Relaxed structures from a DFT study of the aqueous cleavage of the Si-Si bond of SiH3-SiH3 (a cluster model of silicon) by water; 1 further explicit water

They can include metastable forms and fragments. Learned potentials proposed many of the starting structures.

The reactants' complex (10 H, 2 O and 2 Si atoms, singlet), relaxed in B3LYP-D4 in a continuum of water:
14
pbc="F F F"
Si -0.485 1.167 -1.372
Si 0.125 -1.096 -1.51
O -1.215 -0.791 2.061
O 1.26 0.496 1.868
H -1.305 1.425 -0.159
H -1.285 1.549 -2.566
H 0.724 2.03 -1.322
H 0.766 -1.365 -2.826
H -1.072 -1.968 -1.384
H 1.092 -1.452 -0.44
H -0.348 -0.331 1.995
H -1.826 -0.221 1.57
H 1.869 -0.064 1.36
H 1.701 0.621 2.723

The products' complex (10 H, 2 O and 2 Si atoms, singlet), relaxed in B3LYP-D4 in a continuum of water:
14
pbc="F F F"
Si 1.216 -1.531 0.993
Si 0.287 2.236 -0.348
O -1.913 -1.159 -1.06
O -0.286 -0.853 1.081
H 1.978 -1.026 2.158
H 1.913 -1.151 -0.263
H 1.15 -3.015 1.056
H -0.914 2.341 0.515
H 0.566 3.563 -0.954
H 0.047 1.251 -1.429
H -2.857 -1.078 -0.849
H -1.738 -0.431 -1.678
H 1.456 1.819 0.463
H -0.905 -0.966 0.314
